Calculated properties

At the BEEF-vdW, on RPBE's structures level, a (001) slab of orthorhombic B2 Mo1 Ti1 (Amm2) shows an E_ads(H) from BEEF-vdW of -0.61 eV, an E_ads of CO (BEEF-vdW) of -3.52 eV and a ΔΔE_ads(H − CO) from DFT with BEEF-vdW of 2.91 eV.
At the DFT (r2SCAN) level, a (331) slab of cubic Al16 Hf6 Ir7 (Fm-3m) shows an E_surf of 2.1 J/m^2.
At the DFT (r2SCAN) level, a (101) slab of orthorhombic Hf2 O1 (Pnnm) shows a vacuum work function of 3.5 eV.
At the DFT (r2SCAN) level, hexagonal Mo1 N2 Sc1 (P63/mmc) shows a formation energy of -1.2 eV/atom.